## TS1 for Si-Ge cleavage of Si(GeH3)(OH)2-GeH3 (SiGe cluster model) by aqueous F⁻, 3 further explicit waters, etchant at 1 mol/L, associative path; at this point: Si-F forms
B3LYP-D4/C-PCM results
Si–Ge_LG distance (LG: leaving group): 2.382 Å
magnitude of the imaginary wavenumber: 104 cm⁻¹
internuclear distance of the nascent Si–F bond: 2.279 Å
∠(incoming group···central atom–leaving group): 78 °

## Ru2Al3 (I4/mmm, tetragonal), V_Al–N complex, energetically preferred site on the Al sublattice
PBEsol on rescaled r2SCAN geometries results
remark: not checked against measurements
log10 of the vacancy concentration per host atom required to trap 50% of the N at 100 °C: -12.4
log10 of the vacancy concentration per host atom required to trap 50% of the N at 400 °C: -7.1
log10 of the vacancy concentration per host atom required to trap 50% of the N at 800 °C: -4.7

## As dangling bond, one As, one Ga and one In backbond, near the Al2O3/In0.5Ga0.5As(001) interface with As-terminated In0.5Ga0.5As, 1.4 Å into the In0.5Ga0.5As from interface 2, the lower As-terminated (001) face of In0.5Ga0.5As against Al2O3, total charge 0, reaction: As• + NH3 → As-NH2 + H
r2SCAN+rVV10 results
remark: one path at one site in one model; the bonds that change differ from those named; the released atom ends up bonded, not free; the products have a lower arrangement; not checked against measurements
activation energy of the reverse reaction: 0.49 eV
ΔE = E_final − E_initial: 0.44 eV

## gas-phase reaction AlH2(Me-amd) → AlH(Me-amd) + H, Me-amd: N,N'-dimethylacetamidinate
optB88-vdW//PBE0-D3(BJ) results
remark: not checked against measurements
298 K enthalpy of reaction: 356.0 kJ/mol

## reaction TaO(NH2)2(g) + e⁻ → Ta(NH2)2⁺(g) + O(g) + 2e⁻
B2GP-PLYP-D3(BJ)//ωB97X-D3(BJ) results
remark: not checked against measurements; a ground state's spin is unsure
thermodynamic threshold energy at 0 K: 14.76 eV

## amorphous indium gallium zinc oxide with an atomic ratio of In:Ga:Zn = 1:3:6, Ga atom (neighbours O at 1.82, 1.84, 1.85 and 1.89 Å; nearest metal Zn at 2.85 Å; 2.38 Å from the defect) at interstitial H (charge +1; as a hydroxyl; nearest metals Ga at 2.4 Å, Zn at 2.4 Å, Ga at 2.6 Å, In at 2.9 Å and Ga at 3.1 Å)
r2SCAN ΔSCF results
remark: not checked against measurements; a learned potential made the glass; without the cell's charged background, about 0.2 eV higher per unit of positive charge
Ga 2p core-level shift (CLS) from the mean Ga binding energy in the pristine film: 0.07 eV

## (101) surface of α-cristobalite SiO2 with a single-silanol density of 4.9 nm⁻², N atom (in C4H12NSi; bonded to H, C and Si; accepting an H bond from O, donating an H bond to O) of the adsorbed product of the step O-H* + SiH2(NHtBu)2 → O-SiH2(NHtBu)* + tBuNH2, θ = 0.61 nm⁻²
r2SCAN ΔSCF on r2SCAN+rVV10 geometries results
remark: not checked against measurements; the product may have lower forms
core-level N 1s binding-energy shift (relative to N bonded to H, C and Si in gaseous SiH2(NHtBu)2): 0.50 eV
initial-state part of the N 1s shift (relative to N bonded to H, C and Si in gaseous SiH2(NHtBu)2): 1.16 eV
final-state (screening) part of the N 1s shift (relative to N bonded to H, C and Si in gaseous SiH2(NHtBu)2): -0.66 eV

## free pair of neutral sodium and ruthenium atoms, putative electronic ground state
scalar-relativistic r2SCAN results
E(HOMO) at a distance of 0.5 Å: -4.75 eV
E(HOMO) at a distance of 0.6 Å: -4.41 eV
E(HOMO) at a distance of 0.7 Å: -4.33 eV
E(HOMO) at a distance of 0.8 Å: -4.11 eV
E(HOMO) at a distance of 0.9 Å: -3.39 eV
E(HOMO) at a distance of 1 Å: -3.35 eV